(10-14) CoCl2, top Co atom (originally bonded to 5 Cl) carrying 2 NMe2 (the surface has 2 Cl fewer), 1.49 nm² supercell by r²SCAN+rVV10 => Co Bader charge 1.18 e, summed ligand Bader charge -0.91 e, displacement of the Co atom away from the surface 0.31 Å, shortest surface bond of the Co atom 2.38 Å, number of remaining Co–surface bonds 2